Relaxed structures from a DFT study of the aqueous cleavage of the Al-N bond of Al(OH)2(H2O)-NH2 (a cluster model of AlN) by acid hydrolysis with H3O⁺; 3 further explicit waters, hydrolysis

They can include metastable forms and fragments. Learned potentials proposed many of the starting structures.

The reactants' complex (1 Al, 15 H, 1 N and 7 O atoms, charge +1, singlet), relaxed in B3LYP-D4 in a continuum of water:
24
pbc="F F F"
O 1.125 2.325 1.703
Al 0.527 1.083 0.612
O 1.474 0.315 -0.687
O -1.245 0.439 0.785
N -0.255 2.511 -0.596
O 0.382 -2.786 1.04
O 0.23 -1.881 -1.525
O 0.984 -0.371 1.86
O -2.196 -0.711 -1.298
H 1.549 2.045 2.524
H 1.643 0.848 -1.475
H -1.685 0.024 -0.046
H -1.445 -0.149 1.532
H 0.469 3.132 -0.971
H -0.76 2.136 -1.405
H -0.916 3.113 -0.096
H -0.487 -3.083 1.352
H 0.274 -2.617 0.071
H 0.661 -2.302 -2.284
H 0.773 -1.072 -1.289
H 1.894 -0.383 2.196
H 0.76 -1.318 1.584
H -1.371 -1.196 -1.557
H -2.384 -0.102 -2.029

The products' complex (1 Al, 15 H, 1 N and 7 O atoms, charge +1, singlet), relaxed in B3LYP-D4 in a continuum of water:
24
pbc="F F F"
O -1.676 -0.625 0.064
Al -0.615 0.015 -1.178
O -0.761 -0.653 -2.788
O 1.12 -0.511 -0.831
N -0.445 2.547 1.634
O 1.588 -2.018 -2.97
O 1.821 -0.871 1.634
O -0.712 1.755 -0.988
O -0.653 -0.145 2.485
H -1.952 -1.548 -0.021
H -1.536 -0.474 -3.336
H 1.495 -1.167 -1.484
H 1.439 -0.707 0.115
H -0.52 1.642 2.147
H 0.465 2.981 1.823
H -1.189 3.183 1.936
H 1.492 -2.978 -2.877
H 0.68 -1.681 -3.166
H 2.039 -1.789 1.857
H 0.96 -0.684 2.088
H -0.206 2.306 -1.602
H -0.539 2.336 0.601
H -1.166 -0.521 3.215
H -1.128 -0.392 1.64
